[r2SCAN+rVV10] amorphous Si₃N₄ surface with 4.3 NH₂ nm⁻² and 4.3 NH nm⁻², reaction Mo(CO)6 → MoC6O6(NH2)* (in which the surface's Si-N bond parts, with what it took from the surface in brackets) at a full inhibitor layer of acetylacetone (enol) (bound by Hacac + NH2* → C5H7O2* + NH3; 3.4 per nm²), less one molecule per cell,, A = 1.16 nm² per cell (remark: an unconfirmed saddle; one patch of a glass that a learned potential made; the slab has a lower form): reacting O-Si distance at the transition state = 1.76 Å, reacting C-N distance at the transition state = 1.32 Å, reacting Si-N distance at the transition state = 2.34 Å